DFT results

* Ru (0001), bare, reaction RuO4 → RuO3* + O* at a full inhibitor layer of butylphosphonic acid (bound by BuPO3H2 → PC4H10O3* + ½ H2; 5.7 per nm²), less one molecule per cell,, lateral cell area 1.57 nm², under 10 Pa of gas: transition-state theory on optB88-vdW//r²SCAN+rVV10 (remark: not checked against measurements; from a constrained structure, not a true saddle; other bonds change too; the rate leaves out the wait in a deeper state, so may be far too fast; the reference layer relaxed to a lower form; the top may be a constrained point on the way into the layer; with estimated vibrations) log10 of the backward rate constant (s⁻¹) at 250 °C -12.7, log10 of the reactive sticking coefficient at 250 °C 0.0
* W (110), bare, reaction Mo(NtBu)2(NMe2)2 → Mo(NtBu)2(NMe2)* + NMe2* (Mo(NtBu)2(NMe2)2 = bis(tert-butylimido)bis(dimethylamido)molybdenum) at a full inhibitor layer of ethanol (bound by EtOH → C2H5O* + ½ H2; 6.7 per nm²), less one molecule per cell,, lateral cell area 1.48 nm², under 10 Pa of gas: transition-state theory on rev-vdW-DF2//r²SCAN+rVV10 (remark: not checked against measurements; a product has no bond to the surface, and might desorb; its electronic state is in doubt; the reference layer relaxed to a lower form; with estimated vibrations) log10 of the backward rate constant (s⁻¹) at 250 °C -1.4
* bare Mo(110), reaction Mo(NtBu)2(NMe2)2 → Mo(NtBu)2(NMe2)* + NMe2* (Mo(NtBu)2(NMe2)2 = bis(tert-butylimido)bis(dimethylamido)molybdenum) at a full inhibitor layer of ethanol (bound by EtOH → C2H5O* + ½ H2; 5.9 per nm²), less one molecule per cell,, 1.54 nm² cell, gas at 10 Pa: transition-state theory on rev-vdW-DF2//r²SCAN+rVV10 (remark: not checked against measurements; a lower path may exist; a product has no bond to the surface, and might desorb; from a constrained structure, not a true saddle; the inhibitors move aside, over an unknown barrier; the reference layer relaxed to a lower form; with estimated vibrations) log10 of the backward rate constant (s⁻¹) at 250 °C -2.5
* amorphous Al2O3 surface with an OH density of 7.2 nm⁻², reaction O-H* + Ru(C6H6)(chd) → O-Ru(C6H6)(chd·H)* (Ru(C6H6)(chd) = (benzene)(1,3-cyclohexadiene)ruthenium), lateral cell area 1.11 nm², under 10 Pa of gas: transition-state theory on HSE06-D3(BJ)//r²SCAN+rVV10 (remark: r2SCAN+rVV10 missed its lab check on sticking probabilities; a lower path may exist; one patch of a glass that a learned potential made; other bonds change too; the slab has a lower form) log10 of the backward rate constant (s⁻¹) at 250 °C 6.1
* amorphous SiO2 with 4.1 OH per nm², reaction O-H* + TiBr4 → O-TiBr3* + HBr, 1.45 nm² cell, gas at 10 Pa: transition-state theory on optB88-vdW//r²SCAN+rVV10 (remark: r2SCAN+rVV10 missed its lab check on sticking probabilities; a higher saddle may lie on the way; a lower path may exist; one patch of a glass that a learned potential made; the slab has a lower form) log10 of the backward rate constant (s⁻¹) at 250 °C 9.0, log10 of the reactive sticking coefficient at 250 °C -2.7
* NH-covered TiN(111) with one group on every site that the next nitrogen layer would occupy, reaction N-H* + MoCl5 → N-MoCl4* + HCl, lateral cell area 0.93 nm², under 10 Pa of gas: transition-state theory on rev-vdW-DF2//r²SCAN+rVV10 (remark: this method missed its lab check on sticking probabilities; a lower path may exist) log10 of the backward rate constant (s⁻¹) at 250 °C 11.2, log10 of the reactive sticking coefficient at 250 °C -2.1
* Cu (111), bare, reaction [C2F3O2]* + HfCl4 → Cl* + [C2F3O2]HfCl3* at a full inhibitor layer of CF3COOH (bound by CF3COOH → C2O2F3* + ½ H2; 6.1 per nm²), lateral cell area 1.48 nm², under 10 Pa of gas: transition-state theory on rev-vdW-DF2//r²SCAN+rVV10 (remark: not checked against measurements; a chelated product may be lower; from a constrained structure, not a true saddle; the top may be a constrained point on the way into the layer; with estimated vibrations) log10 of the backward rate constant (s⁻¹) at 250 °C -3.2
* amorphous HfO2 with 6.7 OH per nm², reaction [C4H9S]* + Hf(MeCp)2Me2 → Me* + [C4H9S]Hf(MeCp)2Me (Hf(MeCp)2Me2 = dimethylbis(methylcyclopentadienyl)hafnium) at a full inhibitor layer of butanethiol (bound by BuSH + OH* → C4H9S* + H2O; 3.3 per nm²), 1.19 nm² cell, gas at 10 Pa: transition-state theory on r²SCAN+rVV10 (remark: not checked against measurements; an unconfirmed saddle; in the adsorbed product the ligand only bridges to the surface; one patch of a glass that a learned potential made; with estimated vibrations) log10 of the backward rate constant (s⁻¹) at 250 °C 12.0
* bare C54 TiSi2(001) surface, reaction Ru(EtCp)(NC4H4) → C11H12NRu* + H* (by C-H scission; Ru(EtCp)(NC4H4) = (ethylcyclopentadienyl)(pyrrolyl)ruthenium), lateral cell area 1.57 nm², under 10 Pa of gas: transition-state theory on rev-vdW-DF2//r²SCAN+rVV10 (remark: this method missed its lab check on sticking probabilities; its electronic state is in doubt; other bonds change too; the slab has a lower form) log10 of the backward rate constant (s⁻¹) at 250 °C 10.1
* non-crystalline Si3N4 with 4.3 surface NH2 and 4.3 surface NH per square nanometer, reaction N-H* + MoOF4 → N-MoOF3* + HF, lateral cell area 1.16 nm², under 10 Pa of gas: transition-state theory on r²SCAN+rVV10 (remark: this method missed its lab check on sticking probabilities; its edge-sharing tetrahedra may be unusually reactive; one patch of a glass that a learned potential made; the slab has a lower form; with estimated vibrations) log10 of the backward rate constant (s⁻¹) at 250 °C 10.3, log10 of the reactive sticking coefficient at 250 °C 0.0